According to DFT-HSE06, F-doped amorphous In-Ga-O (one F_O, In:Ga = 1:5) (remark: a learned potential made the glass; not checked against measurements; a lower hop is often missed; one hop doesn't show how mobile it is) has a standard deviation over sites of the lowest single-hop barrier for F migration, charge +1 of 0.64 eV.
According to HSE06 (relaxed in HSE06), interstitial O in amorphous In-Ga-Zn oxide (In:Ga:Zn = 1:3:6) (remark: a learned potential made the glass; not checked against measurements; it may sooner change its charge at most sites; a lower hop is often missed) has a standard deviation over sites of the lowest single-hop barrier (charge 0, the O-O bond passes to another pair of O) of 0.32 eV.
At the DFT-HSE06 level, H_i in a-In-Sn-Zn-O (In:Sn:Zn = 4:1:1) (remark: a learned potential made the glass; not checked against measurements; only 5 of 18 sites gave a value; in r2SCAN it would probably ionise first at some sites; a larger cell would probably lower r2SCAN's barrier at most sites) shows a standard deviation over sites of the lowest single-hop barrier, charge -1, from H on metal to a hydroxyl of 0.36 eV.
According to DFT-r2SCAN, O at an interstitial site in amorphous In-Zn oxide (In:Zn = 1:1 at. ratio) (remark: a learned potential made the glass; not checked against measurements; it may sooner change its charge at most sites; a lower hop is often missed) has a standard deviation over sites of the lowest single-hop barrier (charge 0, the O-O bond passes to another pair of O) of 0.11 eV.